DFT results

compound & space group & system & theory & remark & result \\
\hline
Al1 Ga2 In1 P4 & P4̄m2 & - & PBEsol & - & lowest optical phonon frequency at Γ (imaginary shown as negative) 68.14 cm^-1; mean high-frequency relative permittivity 10.23; directionally averaged long-wavelength refractive index 3.198 \\
Si2 Ti1 W1 & P6̄m2 & - & r2SCAN & - & lowest optical phonon frequency at Γ (imaginary shown as negative) 167.7 cm^-1 \\
Al1 O6 Sc1 Y2 & R3 & - & PBE & - & lowest optical phonon frequency at Γ (imaginary shown as negative) 151.9 cm^-1 \\
ordered Hg₀.₅Cd₀.₅Se & P3m1 & - & PET-OMat-S (machine-learned potential) & - & lowest optical phonon frequency at Γ (imaginary shown as negative) 28.47 cm^-1 \\
Ag1 Mo3 Pt1 W3 & Pmmm & - & EAM (force field) & - & lowest optical phonon frequency at Γ (imaginary shown as negative) 69.57 cm^-1 \\
Sn5C3Ge2 & P3m1 & - & PET-MAD-S 1.6 (machine-learned potential) & - & lowest optical phonon frequency at Γ (imaginary shown as negative) 25.43 cm^-1 \\
Cr1 N3 Ti1 Zr1 & P3m1 & - & MACE-MPA-0 (machine-learned potential) & not the ground state & lowest optical phonon frequency at Γ (imaginary shown as negative) 100.1 cm^-1 \\
C1 Hf1 N1 Ti3 & Amm2 & - & PET-OMAD-S (machine-learned potential) & - & lowest optical phonon frequency at Γ (imaginary shown as negative) 111.1 cm^-1 \\
Ge4 S1 Se2 Te1 & Pm & +1.5% (001) biaxial strain & rVV10 & - & lowest optical phonon frequency at Γ (imaginary shown as negative) 23.35 cm^-1 \\
ordered Sn₀.₅Ge₀.₅Te & Pm & - & PET-OMat-S (machine-learned potential) & - & lowest optical phonon frequency at Γ (imaginary shown as negative) 43.75 cm^-1 \\
ZrSnS4 & Cmmm & - & PBEsol & - & lowest optical phonon frequency at Γ (imaginary shown as negative) -61.00 cm^-1 \\
ZnSnN2 & R3m & - & PET-MAD-S 1.6+D3(BJ) (machine-learned potential) & - & lowest optical phonon frequency at Γ (imaginary shown as negative) 96.28 cm^-1 \\